EAM (force field) gives B2 CoAl a cell volume per atom of 13 A^3/atom.